Compound; Method; Remark; Result
gas-phase reaction AlH2(OiPr) → AlH2 + OiPr; ωB97M(2)//PBE0-D3(BJ); not checked against measurements; bond dissociation enthalpy at 298 K 493.4 kJ/mol
gas-phase reaction BH2(CF3) → BH2 + CF3; ωB97M(2)//PBE0-D3(BJ); not checked against measurements; bond dissociation enthalpy at 298 K 434.4 kJ/mol
the gas-phase reaction Sb(NiPr2)3 → Sb(NiPr2)2 + NiPr2; PBE0-D3(BJ); not checked against measurements; "bond dissociation enthalpy at 298 K 187.8 kJ/mol; reaction entropy at 298 K and 1 bar 233 J/(mol K)"
gas-phase reaction TiBr(NMe2)3 → TiBr(NMe2)2 + NMe2; CCSD(T)//PBE0-D3(BJ); not checked against measurements; bond dissociation enthalpy at 298 K 355.6 kJ/mol
gas-phase reaction SMe2 → SMe + Me; PBE0-D3(BJ); not checked against measurements; "bond dissociation enthalpy at 298 K 300.0 kJ/mol; reaction entropy at 298 K and 1 bar 156 J/(mol K)"
gas-phase reaction Li(OEt) → Li + OEt; CCSD(T)//PBE0-D3(BJ); not checked against measurements; bond dissociation enthalpy at 298 K 380.7 kJ/mol
gas-phase reaction AlCl3(NHMe2) → AlCl3 + HNMe2; PBE0-D3(BJ); this method missed its lab check; "bond dissociation enthalpy at 298 K 181.3 kJ/mol; reaction entropy at 298 K and 1 bar 165 J/(mol K)"
gas-phase reaction InH2(OEt) → InH2 + OEt; CCSD(T)//PBE0-D3(BJ); not checked against measurements; bond dissociation enthalpy at 298 K 336.1 kJ/mol